According to HSEsol, VZn5Ag2 (I4/mmm) has a theoretical band gap of 0.00 eV.
At the DFT-PBEsol level, LuAgP2 (lutetium silver phosphide) (P4/nmm, tetragonal) (at the lattice parameters of LuCuP2) shows a theoretical band gap of 0.00 eV.
According to DFT-PBEsol, the Fe-Ag compound Fe8Ag (I4/mmm, tetragonal) (-3.6% equibiaxial strain in (001)) has a net magnetic moment of 2.16 μB per atom.
At the DFT-HSE06 level, C12O12Ru4S4 (I-43m) (at 3 GPa) shows a mean electron effective mass of 2.29 electron masses.